Simulation summary

compound	space group	theory	remark	result
Ca3SiH2	Pnma	DFT-r2SCAN	-	r2SCAN electronic dielectric constant 10.36
Sb2Se2S	R-3m	r2SCAN+rVV10	-	ΔE_f -0.28 eV per atom
KRe3O2N4	Amm2	r2SCAN+rVV10	-	shear modulus μ 54 GPa; modulus of elasticity 139 GPa
SeOBrCl	P-1	r2SCAN+D4	-	calculated density 3.29 g/cm^3; energy above the lowest-energy combination of other phases 27 meV per atom
CsPb2F5	I4/mcm	DFT-PBE	-	ΔE_f -2.41 eV per atom
h-SmMnO3	-	DFT-HSE06	4f levels left out	computed band gap 2.56 eV
BaB2O4	P212121	DD-r2SCANH with spin-orbit coupling	-	energy by which the lowest direct gap exceeds the band gap with the DD-r2SCANH functional 0.15 eV
Mn2FeZn	P4/nmm	DFT-r2SCAN	-	ΔE_f 0.01 eV per atom